ZnInAlO4 (space group #63), temperature: 300 K
functional: r2SCAN
frequency below which phonons contribute 50% of κL: 66 cm⁻¹
frequency below which phonons contribute 90% of κL: 179 cm⁻¹

Sr2DyRuO6 (space group P21/c), at 600 K
functional: r2SCAN
frequency below which phonons contribute 50% of κL: 60 cm⁻¹
frequency below which phonons contribute 90% of κL: 187 cm⁻¹

L21 Fe2VAl, temperature: 300 K
functional: r2SCAN
frequency below which phonons contribute 50% of κL: 202 cm⁻¹
frequency below which phonons contribute 90% of κL: 302 cm⁻¹

TmBi2O4Br (space group P4/mmm), at 600 K
functional: r2SCAN
frequency below which phonons contribute 50% of κL: 58 cm⁻¹
frequency below which phonons contribute 90% of κL: 323 cm⁻¹

Ba2ZnSi2O7 (space group #15), temperature: 300 K
functional: r2SCAN
frequency below which phonons contribute 50% of κL: 48 cm⁻¹
frequency below which phonons contribute 90% of κL: 147 cm⁻¹

MgCdS2 (space group I-42d), at 300 K
functional: r2SCAN
frequency below which phonons contribute 50% of κL: 33 cm⁻¹
frequency below which phonons contribute 90% of κL: 79 cm⁻¹

Ba2Bi2S5 (space group #12), temperature: 300 K
functional: r2SCAN+rVV10
frequency below which phonons contribute 50% of κL: 34 cm⁻¹
frequency below which phonons contribute 90% of κL: 156 cm⁻¹

LaPS4 (space group #142), temperature: 600 K
functional: r2SCAN+rVV10
frequency below which phonons contribute 50% of κL: 28 cm⁻¹
frequency below which phonons contribute 90% of κL: 62 cm⁻¹

GaCr3VTe8 (space group #160), temperature: 600 K
functional: r2SCAN+rVV10
frequency below which phonons contribute 50% of κL: 31 cm⁻¹
frequency below which phonons contribute 90% of κL: 74 cm⁻¹

NaSr3SbO6 (space group #167), temperature: 300 K
functional: r2SCAN
frequency below which phonons contribute 50% of κL: 61 cm⁻¹
frequency below which phonons contribute 90% of κL: 161 cm⁻¹

ordered MoTe1.5Se0.5 (space group #156), temperature: 300 K
functional: r2SCAN+rVV10
frequency below which phonons contribute 50% of κL: 54 cm⁻¹
frequency below which phonons contribute 90% of κL: 99 cm⁻¹

CdCl2-type CdBr2, temperature: 300 K
functional: r2SCAN+rVV10
frequency below which phonons contribute 50% of κL: 33 cm⁻¹
frequency below which phonons contribute 90% of κL: 85 cm⁻¹